Pd2 Pt2 S3 Se4 Te1, nanosheet by DFT (PBE) → electron effective mass 1.33 m_0
Pt1 S4 Sn1 (space group P2/m) by GLLB-SC → electron effective mass 0.49 m_0
Li1 Na1 Nb1 S6 Ta1 (space group R3) by DFT-LDA → electron effective mass 0.54 m_0
Na3LiBrCl3 (space group R3m) by DFT (PBEsol) → electron effective mass 0.59 m_0
Al2 Ga1 In3 N6 (space group P31m) by DFT-LDA → electron effective mass 0.14 m_0
Zr3S4Se2 (space group C2/m), sheet, 1 layer by DFT-LDA (remark: doubtful) → electron effective mass 0.40 m_0
RbCdBr3 (space group Pm-3m) by AM05 → electron effective mass 0.13 m_0
O10 Pd1 Pt1 Te4 (space group P-1) by rVV10 → electron effective mass 2.09 m_0
As4 Hf1 Mg2 Si1 (space group I-4) by DFT (PBEsol) → electron effective mass 0.43 m_0
Cd3 Mg3 S3 Se1 Te2 (space group P31m) by DFT (PBE) → electron effective mass 0.15 m_0
Ca1 F8 Zn3 (space group Pm-3m) by PBE+D3(BJ) → electron effective mass 0.44 m_0
Br1 I3 P4 Sn4 (space group Cm) by rev-vdW-DF2 → electron effective mass 0.46 m_0
CsRbCd2F6 (space group Fm-3m) by DFT (PBE) → electron effective mass 0.42 m_0
Al2 In1 N4 Sc1 (space group Pm) by RPBE → electron effective mass 0.26 m_0
Bi1 S1 Sb1 Te2 (space group R3m) by PBE+D3(BJ) → electron effective mass 0.22 m_0
ordered In₀.₅Ga₀.₅S (space group P-3m1), nanosheet, 1 layer thick by r2SCAN+rVV10 → electron effective mass 0.23 m_0
Cd1 Hg2 Te4 Zn1 (space group I-42m) by DFT (PBE) (remark: doubtful: the gap is so narrow that the bands may be inverted) → electron effective mass 0.02 m_0
As1 S2 Se1 Tl3 (space group Cm) by DFT (PBE) → electron effective mass 0.61 m_0
Cl6 Cu3 Li2 Na1 (space group P31m) by r2SCAN meta-GGA → electron effective mass 0.37 m_0
scandium tantalate (space group C2/m) by DFT (PBE) → electron effective mass 0.94 m_0
ZrSnGe2O8 (space group P-1) by vdW-DF-cx → electron effective mass 0.29 m_0
ordered Ge₁.₅Si₁.₅N₄ (space group Imm2) by DFT-LDA → electron effective mass 0.36 m_0
Hf3ZrS5Se3 (space group Pm) by rev-vdW-DF2 → electron effective mass 0.46 m_0
Bi2 In1 S2 Sb1 Te4 (space group Pm), nanosheet, 2L by DFT-LDA → electron effective mass 0.13 m_0
Cd4 S2 Se1 Te1 (space group Pm) by r2SCAN meta-GGA → electron effective mass 0.11 m_0
C2 Li3 Na1 O6 (space group C2/m) by r2SCAN meta-GGA → electron effective mass 0.74 m_0
O9 Pb3 Sn2 Zr1 (space group Amm2) by r2SCAN meta-GGA → electron effective mass 0.46 m_0
germanium disulfide (space group P4₂/nmc), nanosheet, 1 layer thick by PBEsol+D3 → electron effective mass 0.30 m_0
ordered Cs₀.₅K₀.₅F (space group P4/mmm) by r2SCAN meta-GGA → electron effective mass 0.49 m_0
Ba2 La1 O6 Sb1 (space group C2/m) by DFT (PBEsol) → electron effective mass 0.57 m_0
beta-H₂NiO₂, nanosheet, 2L by rev-vdW-DF2 → electron effective mass 0.76 m_0
Cd1 Mg2 O4 Zn1 (space group P4/mmm) by DFT (PBEsol) (remark: doubtful: the gap is so narrow that the bands may be inverted) → electron effective mass 0.20 m_0